{"formula": "thermal ALD of CoSi on Co/Si-terminated CoSi(100) using CoH(PF₃)₄, SiHCl₃ and H₂ in sequence", "case": "doses: 10 Pa for 2 s then 100 Pa for 10 s then 100 Pa for 10 s, with 5 s purges", "xc": "a mean-field microkinetic model on optB88-vdW//rev-vdW-DF2 (worse than guessing on published processes)", "remark": "this model missed its lab check; growth from the precursor alone may be false; no growth of CoSi, with solid CoP favoured; that may be false, as this functional puts deposition too far uphill", "net Co growth per cycle (300 °C) [atoms/nm²]": 0.061, "net Si growth per cycle (300 °C) [atoms/nm²]": 0.017}
{"formula": "Co thermal ALD on Co(0001) with Co(CO)₃(NO) as the precursor and HCHO as the co-reactant", "case": "doses: 10 Pa for 2 s then 100 Pa for 10 s, with 5 s purges", "xc": "a mean-field microkinetic model on RPBE//rev-vdW-DF2 (worse than guessing on published processes)", "remark": "this model missed its lab check; the model has no sink for the precursor's carbon, so any that stays limits growth; saturation is unsure, as dense layers rebuild the surface; unlimited, CVD-like growth from an endless supply of gas", "net Co growth per cycle (400 °C) [atoms/nm²]": 49}
{"formula": "CoSi₂ film grown by thermal ALD from sequential Co₂(CO)₈ and SiH₂I₂ exposures, in that order, on Si-terminated CoSi₂(111)", "case": "doses: 10 Pa for 2 s then 100 Pa for 10 s, with 5 s purges", "xc": "a mean-field microkinetic model on RPBE//rev-vdW-DF2 (worse than guessing on published processes)", "remark": "this model missed its lab check; growth from the precursor alone may be false; the model has no sink for the precursor's carbon, so any that stays limits growth; self-limited growth, off the film's composition; not yet steady", "net Co growth per cycle (300 °C) [atoms/nm²]": 0.30, "net Si growth per cycle (300 °C) [atoms/nm²]": 0.00}